{"formula": "a-In-Zn-O (cation ratio In:Zn = 1:3)", "case": "hydroxyl's H at interstitial H (charge +1)", "xc": "r²SCAN", "remark": "such values missed their lab check, which had only other elements; a learned potential made the glass; some sites include a lasting rearrangement of the glass", "absolute ²H quadrupole coupling constant C_Q, averaged over 31 sites [MHz]": 0.217, "²H quadrupole coupling e²qQ/h (C_Q), smallest magnitude among 31 sites [MHz]": 0.078, "largest ²H NMR quadrupolar coupling magnitude C_Q in a set of 31 sites [MHz]": 0.296, "1σ variation over 31 sites in the unsigned ²H NMR quadrupolar coupling C_Q [MHz]": 0.056, "mean magnitude of the ²H quadrupolar coupling constant C_Q over the 6 sites whose O is bonded to 2 In and 1 Zn [MHz]": 0.192, "mean magnitude of the ²H quadrupolar coupling constant C_Q over the 4 sites whose O is bonded to 1 In and 1 Zn [MHz]": 0.196}
{"formula": "a-In-Zn-O (cation ratio In:Zn = 1:2)", "case": "O atom (bonded to 2 In and 2 Zn; 3.13 Å from the defect) at interstitial H (charge -1; as H on metal; nearest metals Zn at 1.6 Å, Zn at 1.7 Å, In at 2.8 Å, Zn at 2.8 Å and Zn at 3.3 Å)", "xc": "r²SCAN", "remark": "such values missed their lab check; a learned potential made the glass; usually not the lowest form at this charge", "¹⁷O quadrupolar coupling constant C_Q [MHz]": 2.48, "EFG tensor asymmetry": 0.76}
{"formula": "a-Ga-Zn-O (cation ratio Ga:Zn = 1:5)", "case": "O atom (bonded to 1 Ga and 3 Zn; 2.51 Å from the defect) at interstitial H (charge -1; as H on metal; nearest metals Zn at 1.6 Å, Zn at 1.8 Å, Zn at 3.0 Å, Zn at 3.0 Å and Zn at 3.2 Å)", "xc": "r²SCAN", "remark": "not checked against measurements; a learned potential made the glass; usually not the lowest form at this charge; without the cell's charged background, about 0.2 eV higher per unit of positive charge; with the core hole its sign may differ", "initial-state contribution to the O 1s binding energy shift from the average over O atoms in the defect-free film [eV]": -0.40, "initial-state O 1s core-level binding energy shift relative to the same atom in the defect-free structure [eV]": -0.35}
{"formula": "antimony substituting for Si at the coincidence-matched interface of Si-terminated CoSi2(111) and bcc Ta(110)", "case": "areal solute density 1/1.22 nm⁻², commensurate 5:8 surface cells, θ = 24.7°, ε(Ta) = 0.5%, -1.5%", "xc": "r²SCAN", "remark": "not checked against measurements; an idealized interface, with no sites tried inside the Ta; the conductor would break within itself first", "surface segregation energy of a substitutional solute from bulk CoSi2 onto the CoSi2 fracture surface (< 0 when bound) [eV]": -2.42}
{"formula": "Mg interstitial in a-ZrSiO4", "case": "q = +2, cell-to-cell mean", "xc": "PBEsol on r2SCAN geometries", "remark": "not checked against measurements; a learned potential made the glass", "activation barrier for moving 10 Å from the ground-state site [eV]": 1.85}
{"formula": "amorphous In-Ga-Zn oxide (In:Ga:Zn = 1:1:4)", "case": "Zn atom (bonded to 5 O; 3.68 Å from the defect) at an O vacancy holding two H (charge +2; as one H on metal and a hydroxyl; the missing O was bonded to 1 In, 1 Ga and 2 Zn; nearest metals Ga at 1.9 Å, Zn at 2.0 Å, In at 2.6 Å, Ga at 3.3 Å and Zn at 3.5 Å)", "xc": "LAK on r2SCAN geometries", "remark": "such values missed their lab check; a learned potential made the glass; the structure isn't a minimum in HSE06", "⁶⁷Zn quadrupolar coupling constant C_Q [MHz]": 14.9}
{"formula": "Sb-for-Si substitution at the NiSi2(111)/3C-SiC(111) coincidence-lattice interface with Si/Si terminations", "case": "on the most open Si position, 1 solute per 1.13 nm², 9:13 surface-cell ratio, 13.9° in-plane rotation, SiC under 2.9% and 2.9% strain", "xc": "r²SCAN", "remark": "not checked against measurements; an idealized interface, with no sites tried inside the SiC", "energy of the segregated solute minus that of the solute on a substitutional site in bulk NiSi2 [eV]": -0.93}
{"formula": "gas-phase dissociative ionization e⁻ + PMe2(tBu) → PMe2⁺ + tBu + 2 e⁻", "xc": "r2SCAN-D4//ωB97X-D3(BJ)", "remark": "not checked against measurements", "minimum energy thermochemically required for the reaction at 0 K [eV]": 10.45}
{"formula": "all-amorphous SiO2-on-InGaZnO4 stack", "case": "W on Ga's site with added H (charge +3; spin moment 1 μB; 6.8 Å into the amorphous InGaZnO4 from the interface; nearest its centre are O at 1.1 Å, H at 1.5 Å and W at 1.5 Å) in a stack", "xc": "PBEsol on HSE06 geometries", "remark": "atoms' shifts narrowly missed their lab check; one small model of the interface; includes a wider rearrangement of the stack; an unsure alignment", "change in initial-state O 1s binding energy caused by the defect at one atom 1.1 Å from its centre [eV]": 1.70, "change in initial-state O 1s binding energy caused by the defect at one atom 1.8 Å from its centre [eV]": 1.64, "defect-induced O 1s XPS binding energy shift in the initial-state approximation for the one atom of the lower-valued of 2 types located 2.3 Å from the center of the defect [eV]": 1.02, "initial-state O 1s BE shift due to the defect for the atom with the higher of 2 distinct values 2.3 Å from its center [eV]": 1.72, "change in initial-state O 1s binding energy caused by the defect at one atom 2.6 Å from its centre [eV]": 0.60, "change in initial-state In 3d binding energy caused by the defect at one atom 2.7 Å from its centre [eV]": 0.81}
{"formula": "c-In2O3", "case": "Al-Mo pair (Al(In)–Mo(In)), ground-state configuration in each charge state", "xc": "HSE", "remark": "the supercell may bias an open shell's anisotropy; a charge isn't stable at this strain; not checked against measurements", "(+2/+1) transition level above the valence band maximum under +2% biaxial (001) in-plane strain, for the lowest-energy orientation [eV]": 2.538}
{"formula": "reaction Rh(MeCp)(chd)* → Rh(MeCp)* + chd* on Rh(111) precovered with 10.2 H per nm²", "case": "1.57 nm² cell, chd: 1,3-cyclohexadiene", "xc": "harmonic transition-state theory on optB88-vdW//rev-vdW-DF2", "remark": "the same calculation in rev-vdW-DF2 missed its lab check on clean surfaces' barriers; any barrier to entering the layer is left out; the saddle is mainly another motion than the bond's breaking; may be too fast, as any rise to the separated fragments isn't counted", "log₁₀ of the reaction probability per gas-surface collision at 300 °C, without blocking by the layer": -4.7}
{"formula": "non-crystalline HfO2 carrying 6.7 OH per nm² of surface", "case": "Cl atom (bonded to Hf of the surface) of reacted WCl6 (split into Cl5W (on Hf and O) and Cl (on Hf)), surface concentration Γ = 0.84 nm⁻²", "xc": "r2SCAN on r2SCAN+rVV10 geometries", "remark": "one small patch, and a learned potential made the glass; other products may be lower", "Bader charge on Cl in the ground state [e]": -0.69, "atoms-in-molecules (AIM) charge on Cl with the core vacancy present and its charge counted [e]": 0.05, "increase in the adsorbate's Bader electron population with the core hole (an overestimate of the charge transfer)": 0.14}
{"formula": "reaction AlH(Me-amd)* → Al(Me-amd)* + H* on Al/Cu-terminated θ-CuAl2(101)", "case": "Me-amd: N,N'-dimethylacetamidinate", "xc": "harmonic transition-state theory on r2SCAN+rVV10//rev-vdW-DF2", "remark": "the same calculation in rev-vdW-DF2 missed its lab check on barriers", "200 °C forward rate constant, log10(k/s⁻¹)": 11.9, "300 °C forward rate constant, log10(k/s⁻¹)": 12.0, "400 °C forward rate constant, log10(k/s⁻¹)": 12.1, "log10 of the reverse reaction rate per site in s⁻¹ at unit coverages and 300 °C": 9.6}
{"formula": "low-density amorphous InGaZnO4 (5.53 g/cm³)", "case": "O atom (of a hydroxyl; neighbours Ga at 1.94 Å (which has 4 O), Zn at 2.08 Å (4 O), Zn at 2.11 Å (4 O); H at 0.986 Å; 0.99 Å from the defect) at interstitial H (charge +1; as a hydroxyl; nearest metals Zn at 2.5 Å, Ga at 2.5 Å, Zn at 2.5 Å, Ga at 2.7 Å and Zn at 3.0 Å), 1 eV line broadening, absolute energy scale set by the measured peak of ZnO", "xc": "r2SCAN with a full core hole", "remark": "not checked against measurements; a learned potential made the glass", "maximum cross section σ_max of the sole O K-edge absorption peak [Mb]": 1.59}
{"formula": "hexagonal WC", "sg": "P-6m2, no. 187", "case": "WC-type, uniaxial tension along [0001], other stress components relaxed", "xc": "r²SCAN", "remark": "past the first instability in r2SCAN", "elastic strain energy per atom under a tensile strain of 30% [meV atom⁻¹]": 1494.6, "elastic strain energy per atom under a tensile strain of 32.5% [meV atom⁻¹]": 1658.9, "elastic strain energy per atom under a tensile strain of 35% [meV atom⁻¹]": 1818.0}
{"formula": "hydrolysis of the Ta–O bond in the Ta2O5 cluster model TaO(OH)2-OTaO(OH)2 by H2O in aqueous solution", "case": "microsolvated by 4 additional waters, hydrolysis in pure water", "xc": "ωB97M-V/C-PCM//B3LYP-D4", "remark": "this method missed its lab check; the metal has fewer neighbors than in many solids, so may react far more easily than its film; the metal may hold too few waters; ωB97M-V's barriers on metals are below measured ones; forms with a further bridge, which can be much lower, were left out", "Gibbs free energy barrier at 25 °C (largest rise from the reactants or any preceding minimum) [kJ mol⁻¹]": 84.0, "log10 of the Eyring rate constant per bond (s⁻¹) in pure water at 25 °C": -1.9}